Computed values

| Compound | Case | Theory | Remark | Result |
|---|---|---|---|---|
| a-GaZnO (Ga:Zn = 2:1) | Ga atom (neighbours O at 1.83, 1.84, 1.86 and 1.92 Å; nearest metal Zn at 2.95 Å; 2.43 Å from the defect) at interstitial H (charge +1; as a hydroxyl; nearest metals Ga at 2.4 Å, Zn at 2.5 Å, Ga at 2.7 Å, Ga at 2.8 Å and Zn at 2.8 Å) | r²SCAN | such values missed their lab check; a learned potential made the glass; the sign means little, as η is near 1 | C_Q(⁷¹Ga) -19.6 MHz; quadrupole asymmetry parameter η 0.99 |
| gas-phase reaction Co(hfac)3 → Co(hfac)2 + hfac | hfac: hexafluoroacetylacetonato | r²SCAN-D4//PBE0-D3(BJ) | not checked against measurements; the functionals disagree widely | bond dissociation energy at 298 K (as an enthalpy) 270.3 kJ mol⁻¹ |
| gaseous CMe | name: methylcarbon | binary-encounter-Bethe (BEB) theory on Hartree-Fock orbitals with an ωB97M-V threshold | not checked against measurements | total ionization cross section at an incident electron energy of 10 eV 0.126 Å²; total ionization cross section at an incident electron energy of 12 eV 0.339 Å²; total ionization cross section at an incident electron energy of 15 eV 0.800 Å²; total ionization cross section at an incident electron energy of 20 eV 1.78 Å²; total ionization cross section at an incident electron energy of 30 eV 3.37 Å²; total ionization cross section at an incident electron energy of 50 eV 4.69 Å² |
| GaN | Pb_{Ga}, net spin moment: 1 μB for charge 0, 0 μB for charge -1 | r²SCAN + one-dimensional multiphonon theory with HSE06 coupling | one charge would lose its carrier to a band; such values missed their lab check badly, and real capture can be far faster | electron capture cross-section σn at 300 K via direct multiphonon emission, defect charge q = 0 before capture 1.4e-17 cm² |
| cyclo[CH2CH2CH2CH2CH2CH2] adsorbed on Mo(111) | - | detailed balance with unit sticking on optB88-vdW//rev-vdW-DF2 | the same calculation in rev-vdW-DF2 missed its lab check on binding energies | lg(k_des/s⁻¹) at T = 200 °C 8.2; lg(k_des/s⁻¹) at T = 300 °C 9.4; lg(k_des/s⁻¹) at T = 400 °C 10.2 |
| the gas-phase dissociation TaClBr → TaCl + Br | - | r²SCAN-D4//ωB97X-D3(BJ) | not checked against measurements; includes a large, rough spin-orbit shift; a ground state's spin is unsure | BDE at 0 K 4.80 eV |
| N2/Ir(111) | - | rev-vdW-DF2 | - | change in zero-point energy upon adsorption 0.07 eV; net Bader charge of the adsorbate -0.17 e; Δφ on adsorption at 1.03 nm² per adsorbate -0.07 eV; ω_max of the adsorbate (harmonic) 2157 cm^-1 |
| bare Ru(0001) | Ru atom (in O3Ru; bonded to 3 O, and to 2 Ru of the surface) of the adsorbed product of the step RuO4 → RuO3* + O*, coverage 0.99 per nm² | RPBE ΔSCF on r²SCAN+rVV10 geometries | not checked against measurements; the product may have lower forms; less sure for a transition metal in a compound | ruthenium 3d5/2 core-electron binding energy shift (ΔCEBE) from Ru bonded to 4 O in gaseous RuO4, after addition of the work function of the surface without adsorbate -8.54 eV |